Calculated properties

Ti3Mo2Si3C8 (P3m1); mBEEF (remark: doubtful: it includes the strain energy of another functional's geometry); ΔH_f 0.0 eV/atom
La2AuP2O (C2/m); DFT (PBEsol); ΔH_f -1.8 eV/atom
Ti4AlN3 (P6_3/mmc); r2SCAN meta-GGA; ΔH_f -1.6 eV/atom
Cs2Ga3 (I4/mmm); WC (remark: doubtful: it includes the strain energy of another functional's geometry); ΔH_f -0.2 eV/atom
Ag2HgGeSe2Te2 (Fmm2); GAM (remark: doubtful: it includes the strain energy of another functional's geometry); ΔH_f -0.1 eV/atom
Sn2InSbSe5 (Cmc21); rVV10; ΔH_f -0.4 eV/atom
ScIrCoIn (F-43m); DFT (PBEsol); ΔH_f -0.4 eV/atom
PtNi2Al3 (P-3m1); r2SCAN meta-GGA; ΔH_f -0.8 eV/atom